Simulation summary

Calculations on rhombohedral BiAlS₃ (R3c) (P = 1.5 GPa) with DFT-PBEsol yield a volume of 20.5 Å³/atom. Calculations on 2H-WSe₂ (-1.5% equibiaxial strain in (0001)) with PBE+D3(BJ) yield a lattice constant a of 3.231 Å, a lattice constant c of 12.87 Å, a density of 9.755 g/cm³, a mean distance to the nearest neighbour of 2.528 Å, a shortest distance from Se to its first shell of neighbours of 2.528 Å and a longest distance from Se to its first shell of neighbours of 2.528 Å. Measurements on unstrained WSe2 (2H, P63/mmc) find a = 3.286 Å. Measurements on unstrained WSe2 (P63/mmc) find a density of 9.2 g/cm³. Calculations on tetragonal ordered InP₀.₅Sb₀.₅ (P-4m2) with DFT-PBEsol (remark: without LO-TO splitting) yield a highest zone-center phonon of 277 cm-1. Calculations on hexagonal Be₃La₂Sb₄ (P-6m2) with PET-MAD-S 1.6 (machine-learned potential) yield a volume of 29.7 Å³/atom. Calculations on monoclinic Bi₃SbS₂Te₄ (Cm) ([100]–[010] shear strain: +2.25%) with DFT (LDA) yield an energy relative to the unstrained cell of 1.318 meV/atom and a shear stress of 0.632 GPa. Calculations on luzonite-type In₀.₇₅Ga₀.₂₅As (P-43m) with PBE+D3 (remark: doubtful; without LO-TO splitting) yield a highest zone-center phonon of 215 cm-1. With PET-OMAD-S (machine-learned potential), we obtain for orthorhombic AgPb₂Sn₂ (Ccc2) a lowest optical phonon at the zone centre (negative if imaginary) of 17.15 cm⁻¹. With DFT-PBE, we obtain for AlAsO4 (I-4) a lowest optical phonon at the zone centre (negative if imaginary) of 133.4 cm⁻¹, a mean electronic relative permittivity of 2.416, a long-wavelength refractive index (mean over directions) of 1.554 and a birefringence (extraordinary less ordinary index) of 0.013. Experiment gives AlAsO4 (trigonal, P3121) a refractive index of 1.596 (at 589.6 nm). Calculations on hexagonal SnSeTe (P6₃mc) (P = 1 GPa) with PBE+D3(BJ) yield a calculated band gap of 0.00 eV. With PBE+D3(BJ), we obtain for orthorhombic AuHO (Aem2) (remark: doubtful) a lattice constant a of 4.096 Å. Calculations on orthorhombic Hf₂Si₂Ge₃C (Fmm2) with DFT-PBE yield a volume of 18.9 Å³/atom. Calculations on HfSiO4 (R-3m) (+1.5% biaxial strain in the (0001) plane) with DFT (r2SCAN) (remark: doubtful) yield a hole mass (harmonic mean over directions) of 1.892 m_e. With WC, we obtain for Nb3VO8 (C222) a formation energy of -2.69 eV/atom. Calculations on high-temperature tetragonal NbPO₅ (starting from the P4/nmm structure) with DFT-PBEsol yield a density of 3.998 g/cm³, a mean distance to the nearest neighbour of 1.604 Å, a lattice constant a of 6.451 Å, a lattice constant c of 4.069 Å and a shortest distance from Nb to another atom of 1.772 Å. Calculations on monoclinic ordered Sn₀.₀₆₂₅Si₀.₂₅Ge₀.₆₈₇₅ (Pm) with revTPSS (remark: doubtful: it includes the strain energy of another functional's geometry) yield a formation energy of 0.03 eV/atom. Calculations on trigonal Pb₃HfTi₂O₉ (P-3m1) with vdW-DF-cx yield a volume of 12.8 Å³/atom.